Calculated properties

Q: What does r2SCAN+rVV10 give for Ni(001) on Zr-ended CaZrO3(010) (orthorhombic perovskite structure)?
A: The interface distance d_int is 1.65 Å.

Q: What does r2SCAN+rVV10 give for the orthorhombic CsCuO(110)/half-Heusler YNiSb(110) interface?
A: The work of interfacial separation is 0.578 J/m², the shortest distance across the interface is 2.17 Å and the interface dipole potential is -2.90 eV.

Task: estimate the r2SCAN+rVV10 with HSE06 band edges result for the cubic Mg2Si(110)/cubic Bi2Sn2O7(110) heterojunction.
Answer: VBM of the film relative to the substrate 3.46 eV and CBM of the film relative to the substrate 0.487 eV

Task: estimate the a dielectric-dependent hybrid with spin–orbit coupling result for PbHfO3/SrHfO3 on Sr0.5Pb0.5HfO3(001).
Answer: VBM of the first layer relative to the second layer 1.25 eV, theoretical energy gap of the first layer 3.57 eV and theoretical energy gap of the second layer 6.44 eV

Q: What does r2SCAN+rVV10 with HSE06 band edges give for the cubic MgAl2O4(110)/orthorhombic NiFe2O4(100) [spinel (110)] heterojunction?
A: The VBM of the film relative to the substrate is -1.82 eV and the CBM of the film relative to the substrate is 2.93 eV.

Task: estimate the DFT-r2SCAN result for tetragonal Ti2C [No. 136].
Answer: volume 13.1 A^3/atom

Q: What does r2SCAN+rVV10 give for the trigonal HfS2(0001)/hexagonal Si3N4(0001) interface?
A: The work of interfacial separation is 1.24 J/m², the shortest distance across the interface is 2.10 Å and the interface dipole potential is -0.411 eV.

Task: estimate the r2SCAN+rVV10 with HSE06 band edges result for the trigonal Pr2O3(0001)/B1 LiH(100) heterojunction (remark: 4f levels left out).
Answer: VBM of the film relative to the substrate -1.55 eV and CBM of the film relative to the substrate -0.320 eV

Task: estimate the r2SCAN+rVV10 with HSE06 band edges result for 413 MAX phase AlTi4N3(0001)/tetragonal BAsO4(100) (remark: this method failed a lab check: a barrier's change between two metals on one substrate).
Answer: electron injection barrier 2.13 eV and hole injection barrier 4.61 eV

Q: What does a dielectric-dependent hybrid with spin–orbit coupling give for SrSnO3/YGa0.25In0.75O3 on PbSnO3(001)?
A: The VBM of the first layer relative to the second layer is -0.737 eV, the theoretical energy gap of the first layer is 4.18 eV and the theoretical energy gap of the second layer is 4.80 eV.

Task: estimate the r2SCAN+rVV10 result for Pnma YCuS2(100) on F-43m TiPtSn(100).
Answer: work of interfacial separation 1.28 J/m², shortest distance across the interface 2.39 Å and interface dipole potential 0.296 eV

Task: estimate the DFT-r2SCAN result for Ti2WSi6 [C222].
Answer: theoretical band gap 0.00 eV